At the r²SCAN ΔSCF on r²SCAN+rVV10 geometries level, a Ti atom (bonded to 4 Cl, and to 2 O of the surface) of intact adsorbed TiCl4 on bare anatase-phase TiO₂ (101) substrate (adsorption density 0.86 nm⁻²) (remark: not checked against measurements; less sure for a transition metal in a compound) shows a ΔEB(Ti 2p3/2) relative to Ti bound to 4 Cl in TiCl₄(g) of -1.58 eV, a Ti 2p3/2 XPS shift due to initial-state effects, relative to Ti with 4 bonded Cl neighbors in TiCl₄ vapor of 0.17 eV and a final-state term of ΔBE(Ti 2p3/2) vs. gas-phase TiCl₄ (reference Ti bonded to 4 Cl) of -1.75 eV.